Simulation summary

SrAl2ThO6 (space group P4/mmm), (110) slab / r2SCAN / γ_surf 1.62 J/m2
Sc2HfN3 (space group P4/nmm), (110) slab / r2SCAN / γ_surf 1.51 J/m2
CuAl (space group Pmma), (111) slab / r2SCAN / γ_surf 1.14 J/m2
Ti2PS2 (space group R-3m), (0001) surface / r2SCAN / γ_surf 0.05 J/m2